Crystal	Space group	Case	Theory	Remark	Result
amorphous Ga₂O₃ (a-Ga₂O₃)	-	Ga atom (bonded to 6 O at 1.91 to 2.25 Å), defect-free, quenched sample 2	LAK on r2SCAN geometries	such values missed their lab check; a learned potential made the glass	⁷¹Ga C_Q 17.2 MHz
the gas-phase dissociative electron attachment e⁻ + SiMe(CF3) → Si(CF3) + CH3⁻	-	-	r2SCAN-D4//ωB97X-D3(BJ)	not checked against measurements	thermochemical threshold E_th(0 K) 3.18 eV
a-Al₂O₃ (7.2 OH/nm²)	-	C atom (bonded to H, O and 2 C) of intact adsorbed AlMe2(OiPr), coverage 0.90 per nm²	PBEsol ΔSCF on r2SCAN+rVV10 geometries	not checked against measurements; one small patch, and a learned potential made the glass; the surface is metastable, as it has a lower form; a bond of the surface opens	E_B(C 1s) − E_B(C 1s of C bonded to H, O and 2 C in gaseous AlMe2(OiPr)) -0.34 eV
α-cristobalite SiO₂(101) surface with 4.9 single silanol groups/nm²	-	reaction O-AlBr2* + H → O-AlBr* + HBr (ligand's removal by a hydrogen atom; following O-H* + AlBr3 → O-AlBr2* + HBr; the grafted Al is bonded to one O and one OH of the surface), 1.63 nm² cell	r2SCAN+rVV10	not checked against measurements	intrinsic activation energy (adsorbed state to transition state) 0.71 eV; ΔE_TS (vs. separated reactants) 0.60 eV; reverse barrier from the adsorbed products 0.04 eV; overall activation energy (maximum energy increase from any state to any later state, including desorption) 1.00 eV
indium gallium zinc oxide	P2/m, no. 10	W_{In}–V_{In}, with its cations ordered, in its lowest form at each charge	HSE	the supercell may bias an open shell's anisotropy; not checked against measurements	ΔE^f (q = -1, E_F = E_v, hydrostatic, ΔV/V_0 = -1.5%) -43 meV; strain-induced shift in formation energy under -2% in-plane biaxial strain on (001), q = -1, E_F = E_VBM -248 meV; formation energy change ΔE_form at the VBM for defect charge -1 (uniaxial stress ∥ [100], -1% strain) -28 meV; formation energy change ΔE_form at the VBM for defect charge -1 (uniaxial stress ∥ [100], +1% strain) 19 meV
gaseous Sn(dmamp)⁻	-	triplet, rearranged, anion of: (1-dimethylamino-2-methyl-2-propoxo)tin	ωB97X-D3(BJ)	-	d(Sn–O) 2.096 Å; d(Sn–N) 5.057 Å
clean Cu(111)	-	pentakis(dimethylamido)tantalum adsorbed on a full inhibitor layer of butanethiol (bound by BuSH → C4H9S* + ½ H2; 6.1 per nm²), less one molecule per cell,, 1.48 nm² cell	r2SCAN+rVV10	not checked against measurements	molecular E_ads, negative for exothermic adsorption -0.60 eV
pre-reactive complex for the protonolysis reaction HfF₄ + N₂H₄ → Hf(NH₂NH)F₃ + HF in the gas phase	-	singlet	ωB97X-D3(BJ)	-	ΔS(298 K, 1 bar) relative to separated reactants -140.3 J/(mol K); sum of Hirshfeld charges on the atoms of the first reactant -0.24 e
short-circuited LaNiO₃(001)/Hf₀.₅Zr₀.₅O₂(001)/LaNiO₃(001) capacitor with a polar Pca2_1 film and LaO-terminated electrodes	-	8 cation planes thick, ordered alloy, cubic perovskite LaNiO3 strained to fit the film, abrupt single-domain model, polarization counted from cubic fluorite, planes counted from the interface that the polarization points away from	r2SCAN+rVV10	not checked against measurements; the electrode is strained by up to 6.2%; an electrode reconstructed	DOS(E_F) of cation plane 1 0.0049 per eV per cation; DOS(E_F) of cation plane 2 0.00032 per eV per cation; DOS(E_F) of cation plane 3 1.9e-05 per eV per cation; DOS(E_F) of cation plane 4 1.7e-06 per eV per cation; DOS(E_F) of cation plane 5 4.1e-07 per eV per cation; DOS(E_F) of cation plane 6 4e-06 per eV per cation
gaseous N(OH)⁻	-	doublet, anion of: hydroxonitrogen	ωB97X-D3(BJ)	more diffuse functions might bind the anion more; the ion is at best metastable	harmonic frequency 1 of 3 (lowest to highest) 858 cm^-1; harmonic frequency 2 of 3 (lowest to highest) 1192 cm^-1; harmonic frequency 3 of 3 (lowest to highest) 3705 cm^-1
the aqueous oxidation of the Si-H bond of Si(SiH3)2F-H (a cluster model of silicon) by HO2⁻	-	3 further explicit waters, etchant at 1 mol/L, multistep oxidation	PBE0-D3(BJ)/SMD//B3LYP-D4	this method missed its lab check	Gibbs free energy barrier at 25 °C (largest rise from the reactants or any preceding minimum) 43.4 kJ mol⁻¹; log10(k_Eyring/s⁻¹) per bond at 25 °C with 1 mol/L etchant 5.2
bixbyite In₂O₃(111) hydroxylated to 3.4 bridging OH groups per nm²	-	band of the O-H stretch of weakly hydrogen-bonded OH bonded to three In (the higher in wavenumber of 2 such; one mode per cell) at the reacting site after the step O-H* + HfCl4 → O-HfCl3* + HCl, 1.8 nm² cell	GGA-PBEsol	such values missed their lab check in r2SCAN+rVV10; the product may have lower forms	band position (harmonic approximation) 3436 cm^-1
yttrium tetraboride	P4/mbm, no. 127	r2SCAN structure	HSE06 + Boltzmann transport with a constant relaxation time	the same calculation in r2SCAN missed its lab check on Hall coefficients for a constant mean free path; so anisotropic that a polycrystal's value can lie far from the mean	ordinary Hall effect (OHE) coefficient in a weak a-axis magnetic field at 295 K (negative for electrons) -5.09 ×10⁻¹⁰ m³/C; R_H (ordinary, B → 0, B ∥ c, T = 295 K, negative if electron-like) -21.3 ×10⁻¹⁰ m³/C; directionally averaged low-field Hall coefficient R_0 at T = 295 K -10.5 ×10⁻¹⁰ m³/C
diarsenic triselenide	C2/m, no. 12	Y_{As}, on the 4i site with 6 Se neighbours at a mean 2.68 Å, with the pure elements as reservoirs	rev-vdW-DF2 with HSE06 band edges	not checked against measurements	E_form (E_F at midgap) -4.12 eV; lowest-formation-energy charge state at midgap 0.00 e
amorphous Si3N4 with 4.3 NH2 and 4.3 NH per nm²	-	C atom (in C2H6In; bonded to 3 H and In; one of 2 alike) of reacted InMe3 (split into C2H6In (on N) and CH3 (on Si)), coverage 0.86 per nm²	r2SCAN+rVV10	one small patch, and a learned potential made the glass; the surface is metastable, as it has a lower form; other products may be lower	r(C-H) 1.09 Å; r(C-In) 2.15 Å; height h above the top non-H atom of the adsorbate-free slab 1.2 Å
interstitial O near the a-HfO₂/a-InGaZnO₄ interface	-	1.8 Å into the amorphous HfO2 from interface 1, bonded to 3 Hf at charge +2, bonded to 1 Ga + 2 Hf + 1 In at charge -2	HSE	one site in one model; the defect moves or rebonds away from this site; this method missed its lab check	Hubbard U of the defect level, U_eff, with q = 0 as the middle charge state 1.84 eV
monoclinic HfO2	P21/c	Si on Hf's site next to interstitial Cu, charge +3, C1 symmetry, local vibrational mode: the only one, mainly a stretch of O-Si	r²SCAN	its lab check passed, but had no case like this; may lie within the host's longitudinal optical band	harmonic wavenumber ν̃ 862 cm^-1; harmonic frequency with the defect's ²⁸Si replaced by ³⁰Si 855 cm^-1; harmonic LVM frequency with one ¹⁶O located 1.66 Å from the defect Si replaced by ¹⁸O 833 cm^-1
MoOI₃(a) → MoI₃(a) + O(a) on the Si-terminated (110) face of Mo₃Si	-	-	rev-vdW-DF2	-	Mo-O bond length in the transition state (breaking bond) 2.77 Å; magnitude of the TS imaginary frequency with the slab atoms held fixed 186 cm^-1; q_Bader(ads) at the TS -1.72 e; zero-point energy contribution to the forward activation barrier -0.03 eV
the gas-phase dissociative electron attachment e⁻ + nacnac → CH3NC(CH3)CHC(CH3)NCH2 + H⁻	-	parent molecule: the neutral radical of the N,N'-dimethyl-2,4-pentanediiminato ligand	B2GP-PLYP-D3(BJ)//ωB97X-D3(BJ)	not checked against measurements; spin-contaminated	thermochemical threshold E_th(0 K) 1.36 eV
Mo(acac)3 on Mo(110)	-	acac: acetylacetonate	detailed balance with unit sticking on r2SCAN+rVV10//rev-vdW-DF2	the same calculation in rev-vdW-DF2 missed its lab check on binding energies	log₁₀ of the desorption rate coefficient in s⁻¹ at 200 °C -55.1; log₁₀ of the desorption rate coefficient in s⁻¹ at 300 °C -41.2; log₁₀ of the desorption rate coefficient in s⁻¹ at 400 °C -31.5
platinum	Fm3̄m, no. 225	Bᵢ, most stable site, B next to 6 Pt	r²SCAN	run without spin, though r2SCAN would give the crystal moments	QTAIM atomic charge q(B) 0.65 e; Bader atomic volume of boron 4.5 Å^3
Al(CH3)3 adsorbed on the bare RuAl(110) surface	-	coverage 1.00 per nm², intact	rev-vdW-DF2	the same calculation in r2SCAN+rVV10 missed its lab check	adsorption energy with respect to half a free trimethylaluminum dimer -1.41 eV
bond scission of adsorbed CH₃C(CH)NC that gives CH₃C(C)NC* and H* on nickel (111)	-	-	optB88-vdW//rev-vdW-DF2	the same calculation in rev-vdW-DF2 missed its lab check	E_TS − E_IS, with the adsorbed reactant as initial state 0.43 eV
gas-phase reaction MoCp(allyl)(CO)2 + H2 → MoCpH(CO)2 + propene	-	-	PBE0-D3(BJ)	not checked against measurements; a ground state's spin is unsure	ΔH_rxn at 298 K 136.2 kJ mol⁻¹; entropy change of the reaction at 298 K and 1 bar 80 J/(mol K)
a-In–Ga–Zn–O with cation ratio In:Ga:Zn = 5:1:3	-	O atom (neighbours In at 2.06 Å (which has 6 O), In at 2.07 Å (5 O), In at 2.08 Å (5 O)), defect-free, quenched sample 3, 1 eV broadening, energy scale calibrated to ZnO's measured peak	LAK with a full core hole on r2SCAN geometries	not checked against measurements; a learned potential made the glass	σ_peak (O K-edge absorption, 1st of 4 peaks) 0.72 Mb; cross section at the 2nd of 4 maxima in the O K-edge NEXAFS 0.88 Mb; σ_abs at the 3rd of 4 O K-edge peaks 0.86 Mb; σ_peak (O K-edge, peak 4 of 4) 0.64 Mb
isolated system of one neutral rubidium atom and one neutral silver atom	-	lowest electronic state found, head-on collision, by centre-of-mass energy	scalar-relativistic r2SCAN	not checked against measurements	distance of closest approach at 1 eV 2.124 Å; distance of closest approach at 3 eV 1.959 Å; distance of closest approach at 10 eV 1.701 Å; distance of closest approach at 30 eV 1.439 Å; distance of closest approach at 100 eV 1.153 Å; distance of closest approach at 300 eV 0.915 Å
Si(100)-(2×1), with one Cl on each dimer atom	-	etch step (*Si)2(*SiCl)Si• + BCl3(g) → (*Si)2(*SiCl)SiCl + BCl2(g) (the dangling bond taking Cl from BCl3), 1.18 nm² cell	r2SCAN+rVV10	this method missed its lab check on barriers; semilocal DFT tends to lower or remove radicals' barriers	barrier height measured from the adsorbed state 1.00 eV; ΔE_TS (relative to the separated reactants) 0.70 eV; reverse barrier from the adsorbed products 0.08 eV; overall energy barrier, desorption included (largest energy rise from any state to any later state) 1.15 eV
sinoite (disilicon dinitride oxide)	-	F_{O}–V_{Si}, charge -2, spin 1/2, about C1 symmetry, nucleus: N with 3 Si at 1.72 to 1.76 Å, 2.63 Å from the atom with the most spin	HSE	-	principal component of A(¹⁴N) with the smallest absolute value 6.15 MHz; ¹⁴N HFC principal value A_ii (second largest in magnitude) 6.25 MHz; principal ¹⁴N hyperfine coupling constant of largest magnitude 14.7 MHz; core-polarization correction to the ¹⁴N Fermi-contact hyperfine coupling -2.50 MHz
CLu₃Sn	Pm3̄m, no. 221	-	r²SCAN	-	a-axis length 4.726 Å
Ir(111), with a quarter layer of O in fcc hollows (2×2)	-	surface Ir atom (bonded to 9 Ir, and to F of the adsorbate; 1.3 Å below the adsorbate-free surface's top heavy atom) beside intact adsorbed BF3, coverage 0.98 per nm²	r2SCAN ΔSCF on r2SCAN+rVV10 geometries	its lab check passed, but had no case like this; a bond of the surface opens	Ir 4f7/2 binding energy (referenced to the Fermi level, calibrated to one measured line) 60.51 eV; ΔE_B(Ir 4f7/2) relative to the substrate line -0.30 eV; initial-state contribution to the substrate-referenced iridium 4f7/2 binding-energy shift -0.31 eV; ΔBE_final(Ir 4f7/2) vs. substrate peak 0.01 eV
a-InGaO (In:Ga = 1:1)	-	O atom (neighbours Ga at 1.89 Å (which has 4 O), In at 2.08 Å (4 O), In at 2.18 Å (5 O); 2.12 Å from the defect) at an O vacancy (charge +2; the missing O was bonded to 2 In and 1 Ga; nearest metals In at 2.2 Å, In at 2.4 Å, Ga at 2.8 Å, Ga at 3.1 Å and Ga at 3.4 Å)	r2SCAN with a full core hole	such values missed their lab check; a learned potential made the glass; includes a lasting rearrangement of the glass	defect-induced shift of the same atom's O K-edge onset -0.31 eV; shift in the center of gravity of the O K-edge absorption relative to the same atom without the defect 0.19 eV
reaction AlCl3* → AlCl2* + Cl* on Al/Ni-terminated NiAl(110) precovered with 7.5 Cl per nm²	-	0.94 nm² cell	harmonic transition-state theory on r2SCAN+rVV10//rev-vdW-DF2	the same calculation in rev-vdW-DF2 missed its lab check on clean surfaces' barriers; the barrier may be too high, as the path starts above the reactants' lowest state; the saddle has no imaginary mode on a rigid slab; any barrier to entering the layer is left out; may be too fast, as any rise to the separated fragments isn't counted	log10 of the unblocked reaction probability per gas-surface encounter at 300 °C (no blocking by the layer) -7.1